First-principles data

r2SCAN meta-GGA gives tetragonal PtCuAl$_{4}$ (P4/mmm, #123) a d$_{NN}$(Cu–Al) of 2.50 Å and a d$_{NN}$(Pt–Al) of 2.54 Å.